Simulation summary

AlCr4Te8 (space group F-43m)
functional: HISS
magnetization M: 0.86 μB per atom

CoMnPtV (space group P-1)
functional: DFT-PBEsol
remark: doubtful
magnetization M: 0.32 μB per atom

matlockite-type ClGdO(100), film 5.8 angstroms in thickness
functional: DFT-PBEsol
magnetization M: 2.33 μB per atom

Br3RbV(10-10) (space group P6_3/mmc), film 6.3 angstroms in thickness
functional: DFT-PBEsol
magnetization M: 0.60 μB per atom